First-principles data

hybrid DFT (HSE06) predicts that AsKLi2 in R-3m has a calculated band gap of 1.06 eV. hybrid DFT (HSE06) gives a sheet of HPbOI in C2/m (1 layer) a calculated band gap of 3.44 eV.